DFT results

compound & symmetry & case & experiment & functional & result \\
\hline
Mg2Hg2SeS3 & Pm & - & - & PET-OMAD-S (machine-learned potential) & compression modulus 54 GPa \\
Al$_7$P$_2$As$_3$Sb$_2$ & R3m, No. 160 & - & - & r2SCAN & unit-cell parameter a 4.071 angstrom; c 70.03 angstrom \\
Ti4BN2 & Cmcm & neutral B vacancy, 42-atom cell, from the pure elements & - & PET-MAD-S 1.6 (machine-learned potential) & ΔE$_f$ 2.02 eV \\
Sr2PdAg & Fm-3m & (110) surface, 7.9 Å film & - & r2SCAN & density of states N(E) averaged over approximately E$_F$ ± 0.2 eV 0.475 states/eV per atom \\
ordered Ba$_{0.5}$Ca$_{0.5}$ & P4/nmm, No. 129 & (100)-oriented surface, t$_{film}$ = 9.3 Å & - & HISS & calculated electronic band gap 0.00 eV \\
MnCo2Ge & Fm-3m & - & ordered moment 3.61 μB (for Mn, spin moment, neutron scattering) & r2SCAN & density of states N(E) averaged over approximately E$_F$ ± 0.4 eV 0.344 states/eV per atom; spin polarization near the Fermi level 66.41 %; largest local spin magnetic moment μ$_{spin}$ 3.234 μ_B \\
Rb2CaZn2S4 & C2/m & - & - & PBEsol & Debye temperature from elastic constants 268.9 K \\
Sb$_4$AsTe$_7$ & P$\bar{3}$m1, No. 164 & - & - & HISS & density of states N(E) averaged over approximately E$_F$ ± 0.4 eV 0.337 states/eV per atom \\